First-principles data

Within HSE06 ΔSCF on r2SCAN+rVV10 geometries, an N atom (in C4H14N3Ti; bonded to 2 C and Ti; accepting an H bond from N; one of 2 alike) of the adsorbed product of the step N-Ti(NMe2)3* + NH3 → N-Ti(NH2)(NMe2)2* + HNMe2 (earlier: Ti(NMe2)4 binds at N-H and loses NMe2 as HNMe2) on β-Si3N4(0001) surface with 6.0 NH2 and 6.0 NH groups per nm² (adsorbed at a surface density of 0.67 × 10¹⁴ per cm²) (remark: not checked against measurements; the product may have lower forms) is found to have a N 1s binding energy shift relative to N bonded to 2 C and Ti in gas-phase TDMAT of -0.83 eV.
the Σ59 (7-13)[11-2] symmetric tilt grain boundary in CsCl-type NiAl was studied in r2SCAN, where its r_void,max (void center to nearest nucleus) equals 2.10 angstrom.
the dissociation of CO2* into CO* and O* on the Si-terminated (112) surface of tetragonal MoSi2 precovered with 7.3 O atoms/nm² (supercell area of 1.24 nm²) was studied in rev-vdW-DF2 (remark: not checked against measurements; the surface itself rearranges; the layer rearranges into a lower form than its reference; the layer has a lower arrangement that the search missed; may include a further rebuilding of the surface), where its reaction energy with each species adsorbed separately equals -0.76 eV.
Within DD-PBE0 on HSE06 geometries, interstitial Hf in diamond cubic Si in Fd-3m (charge +1, spin 3/2, about Td symmetry, nucleus: Si with 4 Si at 2.36 Å, 8.06 Å from the atom with the most spin, mean of 24 alike) is found to have a Voronoi spin population of the atom of 0.005 electrons.